Calculated properties

The point defect Y_C in 4H-SiC (4H polytype, C k site, charge state +2, 1 unpaired electron, Y relaxed off-site, free-carrier scattering neglected, defect concentration 1×10²⁰ cm⁻³) was studied in HSE06 (partly with r2SCAN force constants) + T-matrix and Boltzmann transport (remark: the same calculation in r2SCAN missed its lab check on dopants that give free carriers; leaves out scattering by the defect's spin or reorientation; from a small supercell, whose images affect the defect strongly), where its mean phonon-defect scattering rate from the mass change alone (2 THz) equals 0.65 ns⁻¹, its mean phonon-defect scattering rate from the mass change alone (3 THz) equals 4.4 ns⁻¹, its mean phonon-defect scattering rate from the mass change alone (4 THz) equals 24 ns⁻¹, its mean phonon-defect scattering rate from the mass change alone (6 THz) equals 330 ns⁻¹, its mean phonon-defect scattering rate from the mass change alone (8 THz) equals 98 ns⁻¹ and its mean phonon-defect scattering rate from the mass change alone (12 THz) equals 69 ns⁻¹.